- OH-terminated m-HfO₂(1̄11) (terminal OH: 2.3 nm⁻², bridging OH: 2.3 nm⁻²), C atom (bonded to 3 H and N; one of 2 alike) of intact adsorbed SiH3(NMe2), areal coverage of 0.76 per square nanometer: HSE06 ΔSCF on r2SCAN+rVV10 geometries (remark: not checked against measurements) core-level C 1s binding-energy shift (relative to C bonded to 3 H and N in gaseous SiH3(NMe2)) -1.64 eV
- α-cristobalite SiO2(101) with 4.9 single silanols per nm², C atom (in a molecule with no bond to the surface; bonded to 3 H and C; one of 3 alike) of intact adsorbed (3-aminopropyl)triethoxysilane, coverage 0.61 per nm²: HSE06 ΔSCF on r2SCAN+rVV10 geometries (remark: not checked against measurements) core-level C 1s binding-energy shift (relative to C bonded to 3 H and C in gaseous APTES) -0.12 eV